Computed values

Compound, Symmetry, Case, Functional, Result
Hf3TiTa4Si9P3S4, "P4mm, tetragonal", -, DFT (r2SCAN), ρ 7.85 g cm⁻³; E_hull (compound itself excluded from the hull) 50 meV/atom; atomization energy per atom 5.87 eV per atom; DOS at the Fermi level 0.19 per eV per atom
NaNbMo2S6, "P-3, trigonal", -, r²SCAN+rVV10, ρ 4.52 g cm⁻³; E_hull (compound itself excluded from the hull) 3 meV/atom; atomization energy per atom 5.01 eV per atom
(AsF5)15(COF4), "Cm, monoclinic", -, rev-vdW-DF2, ρ 3.03 g cm⁻³; E_hull (compound itself excluded from the hull) 20 meV/atom
BaLaSn2Se, P4/nmm, no spin, r²SCAN+rVV10, ρ 6.12 g cm⁻³; atomization energy per atom 4.47 eV per atom; DOS at the Fermi level 0.635 per eV per atom
Ta35WN18, "P1, triclinic", -, DFT (r2SCAN), ρ 15.71 g cm⁻³; E_hull (compound itself excluded from the hull) 33 meV/atom; atomization energy per atom 7.90 eV per atom; DOS at the Fermi level 0.40 per eV per atom
NaTe2, "I4/mcm, tetragonal", -, DFT (r2SCAN), ρ 4.92 g cm⁻³; E_hull (compound itself excluded from the hull) 93 meV/atom; DOS at the Fermi level 0.30 per eV per atom
Sr7Co16RhO32, Pm, -, r²SCAN+U, ρ 5.87 g cm⁻³
Bi2Cd3OF10, Pm, -, r²SCAN+rVV10, ρ 7.39 g cm⁻³; E_hull (compound itself excluded from the hull) 86 meV/atom; atomization energy per atom 3.69 eV per atom
GeNb3N4, "P-3m1, trigonal", -, DFT (r2SCAN), ρ 7.61 g cm⁻³; E_hull (compound itself excluded from the hull) 381 meV/atom; atomization energy per atom 5.98 eV per atom; DOS at the Fermi level 0.36 per eV per atom
KTa4C3N2, "R-3m, rhombohedral", -, DFT (r2SCAN), ρ 11.33 g cm⁻³; E_hull (compound itself excluded from the hull) 50 meV/atom; atomization energy per atom 7.29 eV per atom; DOS at the Fermi level 0.27 per eV per atom
Bi2Sb2Te3, R-3m, -, r²SCAN+D4, ρ 7.30 g cm⁻³; E_hull (compound itself excluded from the hull) 16 meV/atom; DOS at the Fermi level 0.02 per eV per atom
Al2W3N6, P6322, -, DFT (r2SCAN), ρ 10.73 g cm⁻³; E_hull (compound itself excluded from the hull) 10 meV/atom; atomization energy per atom 6.40 eV per atom
TiWC2, "R-3m, rhombohedral", -, DFT (r2SCAN), ρ 10.48 g cm⁻³; atomization energy per atom 7.53 eV per atom; DOS at the Fermi level 0.189 per eV per atom
Hf2Ta2AlC3, "P6_3/mmc, hexagonal", -, DFT (r2SCAN), ρ 12.07 g cm⁻³; atomization energy per atom 7.73 eV per atom; DOS at the Fermi level 0.301 per eV per atom
KAg2PaTe4, C2/m, -, DFT (r2SCAN), ρ 6.19 g cm⁻³; atomization energy per atom 3.55 eV per atom
GeTe2 (germanium ditelluride), "P6_3mc, hexagonal", -, r²SCAN+D4, ρ 6.28 g cm⁻³; E_hull (compound itself excluded from the hull) 138 meV/atom; DOS at the Fermi level 0.67 per eV per atom
ZrTa2Si2C2, R-3m, -, DFT (r2SCAN), ρ 9.17 g cm⁻³; E_hull (compound itself excluded from the hull) 206 meV/atom; atomization energy per atom 7.12 eV per atom; DOS at the Fermi level 0.27 per eV per atom
Tl2Zn3Mo6O16, "R-3m, rhombohedral", -, DFT (r2SCAN), ρ 6.60 g cm⁻³; E_hull (compound itself excluded from the hull) 25 meV/atom; atomization energy per atom 5.12 eV per atom
FrTi3O6, "P2_1/m, monoclinic", -, DFT (r2SCAN), ρ 5.00 g cm⁻³; E_hull (compound itself excluded from the hull) 13 meV/atom; DOS at the Fermi level 0.25 per eV per atom
Ba3Zr2S7, "Cmcm, orthorhombic", -, r²SCAN+rVV10, ρ 4.28 g cm⁻³; E_hull (compound itself excluded from the hull) 93 meV/atom; atomization energy per atom 5.47 eV per atom
Li3NbO4 (lithium orthoniobate), "I-43m, cubic", -, DFT (r2SCAN), ρ 3.99 g cm⁻³; E_hull (compound itself excluded from the hull) -35 meV/atom; atomization energy per atom 5.44 eV per atom
Au5In, "R32, rhombohedral", -, r²SCAN+rVV10, ρ 17.10 g cm⁻³; E_hull (compound itself excluded from the hull) 0 meV/atom; atomization energy per atom 3.66 eV per atom; DOS at the Fermi level 0.28 per eV per atom
MnNi3N, "Pm-3m, cubic", -, DFT (r2SCAN), ρ 7.66 g cm⁻³; E_hull (compound itself excluded from the hull) 96 meV/atom; atomization energy per atom 4.54 eV per atom; DOS at the Fermi level 0.73 per eV per atom
LiSr2IrO6, "I4/m, tetragonal", -, DFT (r2SCAN), ρ 6.47 g cm⁻³; E_hull (compound itself excluded from the hull) -21 meV/atom; atomization energy per atom 4.95 eV per atom
ZnBe4O5, "Imm2, orthorhombic", -, DFT (r2SCAN), ρ 3.93 g cm⁻³; atomization energy per atom 5.73 eV per atom
CuMnO3, "P-1, triclinic", -, r²SCAN+U, ρ 5.71 g cm⁻³; E_hull (compound itself excluded from the hull) 11 meV/atom
Y8CdMn7O24, "P-1, triclinic", -, r²SCAN+U, ρ 5.75 g cm⁻³; E_hull (compound itself excluded from the hull) 21 meV/atom
Cs2Pr6MgBr20, "Fm-3m, cubic", -, r²SCAN+rVV10, ρ 5.03 g cm⁻³; E_hull (compound itself excluded from the hull) 78 meV/atom
ZrAgSb2, "Pmmn, orthorhombic", -, DFT (r2SCAN), ρ 7.88 g cm⁻³; atomization energy per atom 3.78 eV per atom; DOS at the Fermi level 0.494 per eV per atom
CaYAlSi, "Amm2, orthorhombic", -, DFT (PBEsol), ρ 3.22 g cm⁻³; E_hull (compound itself excluded from the hull) 90 meV/atom; DOS at the Fermi level 0.80 per eV per atom
SrZnGe, "P6_3/mmc, hexagonal", -, DFT (r2SCAN), ρ 5.08 g cm⁻³; E_hull (compound itself excluded from the hull) 15 meV/atom; atomization energy per atom 3.00 eV per atom; DOS at the Fermi level 0.23 per eV per atom
ordered Mg0.2Cd0.8O, "I4/m, tetragonal", -, DFT (r2SCAN), ρ 7.44 g cm⁻³; E_hull (compound itself excluded from the hull) 47 meV/atom; atomization energy per atom 3.56 eV per atom